Calculated properties

BaNpMoO6 (space group C2); r2SCAN+U; occupation n_4d per Mo atom 3.7; centroid of the occupied Mo 4d PDOS (E_VBM = 0) -4.01 eV; occupation n_2p per O atom 4.7; centroid of the occupied O 2p PDOS (E_VBM = 0) -3.78 eV
Cs3Li2PuBr9 (space group P-3m1); r2SCAN+U; minimum Li–Br interatomic distance 2.47 Å; minimum Pu–Br interatomic distance 2.76 Å; minimum Cs–Br interatomic distance 3.76 Å